DFT results

Calculations on a neutral Cd-site vacancy (V<sub>Cd</sub>) (site 5 of 5) in Cd<sub>5</sub>S<sub>4</sub>Se (Cm, No. 8) (30-atom supercell, referenced to the pure elements) with MACE-MPA-0 (machine-learned potential) yield a defect formation enthalpy ΔH<sub>f</sub> of 2.64 eV.
Calculations on neutral antisite S on the Te sublattice (STe) (site 2 of 3) in Hg5SSeTe3 (Cm) (relative to the pure elements, supercell of 30 atoms) with DFT (LDA) (remark: doubtful: it includes the strain energy of another functional's geometry) yield a defect formation enthalpy ΔH<sub>f</sub> of 0.14 eV.
With DFT-HSE06, we obtain for neutral antisite Sn on the Rh sublattice (Sn<sub>Rh</sub>) in RuRhZnSn (F-43m, No. 216) (32-atom supercell, referenced to the pure elements) (remark: doubtful: it includes the strain energy of another functional's geometry) a defect formation enthalpy ΔH<sub>f</sub> of 3.39 eV.
Calculations on a neutral W-site vacancy (V<sub>W</sub>) in Ta<sub>6</sub>WC<sub>7</sub> (C2/m, No. 12) (56-atom supercell, referenced to the pure elements) with MACE-MPA-0 (machine-learned potential) yield a defect formation enthalpy ΔH<sub>f</sub> of 1.92 eV.
With PET-OMat-S (machine-learned potential), we obtain for a neutral Ni-site vacancy (V<sub>Ni</sub>) (site 1 of 4) in Fe<sub>2</sub>Ni<sub>9</sub>Zn (P4/mmm, No. 123) (48-atom supercell, referenced to the pure elements) a defect formation enthalpy ΔH<sub>f</sub> of 1.29 eV.
With DFT-r2SCAN, we obtain for neutral antisite Ag on the Sn sublattice (Ag<sub>Sn</sub>) (4-fold site) in Ba<sub>2</sub>Ag<sub>4</sub>Sn<sub>3</sub>Ge (P-4m2, No. 115) (30-atom supercell, referenced to the pure elements) (remark: doubtful: it includes the strain energy of another functional's geometry) a defect formation enthalpy ΔH<sub>f</sub> of 0.47 eV.
With rVV10, we obtain for a neutral La vacancy in LaScPd6 (P4/mmm) (32-atom cell, from the pure elements) (remark: doubtful: it includes the strain energy of another functional's geometry) a defect formation enthalpy ΔH<sub>f</sub> of 4.00 eV.
With optB88-vdW, we obtain for a neutral Te-on-Ag antisite defect in Ag2HgSnTe4 (I-42m, #121) (relative to the pure elements, supercell of 32 atoms) (remark: doubtful: it includes the strain energy of another functional's geometry) a defect formation enthalpy ΔH<sub>f</sub> of 0.85 eV.